Computed values

vdW-DF-C09 run on BiVO₃ in R3c, #161 (remark: doubtful: it includes the strain energy of another functional's geometry) finished: formation energy per atom = -1.92 eV per atom
PBEsol+U run on delafossite PdCoO₂, +1% uniaxial strain along [0001] finished: volume per atom = 10.1 Å3/atom
HSE06+D3(BJ) run on C₃H₆N₈ in P1̄, #2 (remark: doubtful) finished: harmonic mean of the directional hole effective masses = 2.637 m0
PBEsol+DMFT run on Pt4CoAl5 in P4/mmm finished: largest screened d-shell local moment in the paramagnetic phase = 0.391 μB, maximum instantaneous local moment of a d shell = 1.348 μB, quasi-particle mass in units of the bare band mass = 1.308
DFT (r2SCAN) run on Ba₂Zr₂O₅ in P4/mmm, #123 finished: Hill shear modulus = 78.15 GPa, modulus of elasticity (Hill average) = 191.8 GPa, c11 = 310.0 GPa, c12 = 94.76 GPa, c13 = 55.23 GPa, c33 = 131.4 GPa
SevenNet-0 (machine-learned potential) run on ordered GaAs₀.₅Sb₀.₅ in Aem2, #39 finished: configurational energy (I4̄2d ordering taken as zero) = 0.291 meV/atom
rev-vdW-DF2 run on VSnS₃Se in Pm, #6 finished: volume per atom = 21.4 Å3/atom
LAK run on Zr₄MoN₅ in R3̄m, #166 finished: average DOS within approximately ±0.2 eV of the Fermi level = 0.455 states/eV per atom